Q: What does LDA give for MoPt2-type Pt$_2$V?
A: The density of states within about 0.2 eV of the Fermi level is 0.686 states/eV per atom, the mean Fermi velocity is 4.659 10⁵ m/s, the Drude plasma energy (mean over directions) is 5.735 eV and the resistivity times mean free path, ρλ (mean over directions) is 8.293 10⁻¹⁶ Ω m².

Task: estimate the PET-MAD-S 1.6 (machine-learned potential) result for triclinic Bi$_2$CdZn$_3$P$_2$N$_8$ (#1).
Answer: lowest optical phonon at the zone centre (negative if imaginary) 76.94 cm⁻¹

Task: estimate the PET-OMat-S (machine-learned potential) result for cubic Fe$_5$Hf (#216) (+2.4% axial strain in the [110] direction).
Answer: volume 13.0 Å³/atom

Q: What does r²SCAN give for trigonal Ca$_2$SrBaO$_2$Te$_2$ (#156) (+1.2% equibiaxial strain in (0001)) (remark: without LO-TO splitting)?
A: The top optical phonon is 553 cm-1.

Task: estimate the r²SCAN result for rhombohedral RaLi$_4$Sb$_2$ (#166) (+1% equibiaxial strain in (0001)).
Answer: lowest optical phonon at the zone centre (negative if imaginary) 59.72 cm⁻¹

Task: estimate the HSE result for TaCrSiC3 (P3m1).
Answer: net moment 0.46 μB/atom

Q: What does HSE give for orthorhombic Al$_2$InNAs$_2$ (#44) (-0.75% equibiaxial strain in (100))?
A: The lattice constant a is 3.890 Å, the lattice constant b is 11.27 Å, the lattice constant c is 5.322 Å, the density is 4.736 g/cm³, the mean distance to the nearest neighbour is 2.121 Å and the shortest distance from N to its first shell of neighbours is 1.862 Å.

Task: estimate the r²SCAN result for monoclinic LaS$_2$ (#12).
Answer: static permittivity 15.1

Q: What does GGA-PBEsol give for tetragonal CuMgCa (#107)?
A: The lowest optical phonon at the zone centre (negative if imaginary) is 138.6 cm⁻¹, the resistivity from phonons at 300 K (in the basal plane) is 13.90 μΩ cm, the resistivity from phonons at 300 K (along c) is 15.75 μΩ cm, the electron-phonon coupling constant λ is 0.322 and the electrons' mean free path at 300 K is 9.322 nm.

Task: estimate the GGA-PBEsol result for YSc2In2N5 (Imm2) (remark: doubtful).
Answer: hole mass (harmonic mean over directions) 0.458 m_e

Q: What does SCAN give for tetragonal Ta$_4$Si$_3$GeS$_4$ (#121) (remark: doubtful: it includes the strain energy of another functional's geometry)?
A: The energy of formation is -0.55 eV/atom.

Q: What does r²SCAN give for MgLaAg2 (Fm-3m)?
A: The volume is 23.6 Å³/atom.

Q: What does GGA-PBEsol give for Hf3TaPd2 (P4mm)?
A: The bulk modulus is 157 GPa.

Task: estimate the PET-MAD-S 1.6 (machine-learned potential) result for monoclinic Zn$_4$Be$_2$S$_2$TeSe$_3$ (#5).
Answer: volume 20.6 Å³/atom

Q: What does MACE-MPA-0 (machine-learned potential) give for tetragonal SnIr$_2$Sr$_2$Si (#99)?
A: The volume is 24.4 Å³/atom.

Task: estimate the LDA result for rhombohedral GaIn$_4$As$_2$Sb$_3$ (#160) (remark: doubtful: it includes the strain energy of another functional's geometry).
Answer: energy of formation -0.11 eV/atom

Task: estimate the r²SCAN result for ScZr4Mg (Cmmm).
Answer: density of states within about 0.2 eV of the Fermi level 1.171 states/eV per atom

Q: What does GW (G0W0 from r²SCAN) give for rhombohedral GaCdAsSe (#160) (lattice fixed to that of CdGaAsS)?
A: The calculated band gap is 1.59 eV.

Q: What does HISS+SOC give for trigonal Al$_3$CuW$_4$ (#156)?
A: The calculated band gap is 0.00 eV.

Q: What does LAK give for cubic PdBaO$_3$ (#221)?
A: The density of states within about 0.2 eV of the Fermi level is 1.017 states/eV per atom and the energy relative to the P63mc structure is 156.8 meV/atom.

Task: estimate the LDA result for orthorhombic TiBaO$_3$ (#20).
Answer: calculated band gap 1.95 eV
Experiment gives TiBaO3 (tetragonal, P4mm) a band gap of 3.3 eV.

Task: estimate the LDA+U result for monoclinic Tl$_2$RbGd$_3$S$_6$ (#12).
Answer: largest spin moment on one atom 6.877 μB

Q: What does GGA-PBEsol give for La3Tl3SeS2Te3 (Cm)?
A: The bulk modulus is 34 GPa.

Task: estimate the MS1 result for orthorhombic In$_2$ScYN$_4$ (#25).
Answer: volume 12.9 Å³/atom